Calculated properties

Cd$_{3}$Se$_{2}$S in Cc, monoclinic / r²SCAN+rVV10 / crystal density: 5.36 g cm⁻³ / decomposition energy (negative if stable): 3 meV/atom / atomization energy per atom: 2.82 eV per atom
BeMgSiB$_{5}$ in P2$_{1}$/c, monoclinic / r2SCAN / crystal density: 2.50 g cm⁻³ / atomization energy per atom: 5.21 eV per atom
Sc$_{35}$BaAs$_{25}$S$_{10}$ in Pmm2, orthorhombic / r2SCAN / crystal density: 4.51 g cm⁻³ / decomposition energy (negative if stable): 29 meV/atom
Pd$_{16}$Hf$_{5}$ScSi$_{7}$ in I4mm, tetragonal / r2SCAN / crystal density: 10.59 g cm⁻³ / decomposition energy (negative if stable): 57 meV/atom / atomization energy per atom: 5.45 eV per atom / DOS at E$_{F}$: 0.39 per eV per atom
NbTlK$_{2}$CsO$_{3}$F$_{3}$ in I4mm, tetragonal / r²SCAN+rVV10 / crystal density: 5.04 g cm⁻³ / decomposition energy (negative if stable): 42 meV/atom / atomization energy per atom: 4.75 eV per atom
SnFe$_{6}$Rb$_{6}$Si$_{17}$O$_{48}$ in P1, triclinic / r²SCAN+U / crystal density: 3.10 g cm⁻³ / decomposition energy (negative if stable): 27 meV/atom
GaZnCuCo in F-43m, cubic / r2SCAN / crystal density: 8.60 g cm⁻³ / decomposition energy (negative if stable): 71 meV/atom / atomization energy per atom: 3.31 eV per atom / DOS at E$_{F}$: 0.28 per eV per atom
Th$_{2}$CsTeSe$_{2}$ in P-3m1, trigonal / r2SCAN / crystal density: 7.27 g cm⁻³ / decomposition energy (negative if stable): 76 meV/atom / atomization energy per atom: 4.91 eV per atom / DOS at E$_{F}$: 0.43 per eV per atom
VO$_{2}$F in Cmcm, orthorhombic / r²SCAN+rVV10 / crystal density: 3.65 g cm⁻³ / decomposition energy (negative if stable): 39 meV/atom / atomization energy per atom: 5.51 eV per atom
Ni$_{4}$La$_{3}$Ca in P3m1, trigonal / r2SCAN / crystal density: 5.52 g cm⁻³ / decomposition energy (negative if stable): 24 meV/atom / atomization energy per atom: 4.27 eV per atom / DOS at E$_{F}$: 0.90 per eV per atom
MgLi$_{2}$GeSe$_{4}$ in I-42m, tetragonal / r2SCAN / crystal density: 3.69 g cm⁻³ / decomposition energy (negative if stable): 10 meV/atom / atomization energy per atom: 3.41 eV per atom; vs experimental value: MgLi2GeSe4 (orthorhombic): density = 3.686 g/cm³ (single crystal, 153 K, calculated from X-ray cell)
SrZn15S16 in P3m1 / r²SCANh / crystal density: 4.02 g cm⁻³ / decomposition energy (negative if stable): 65 meV/atom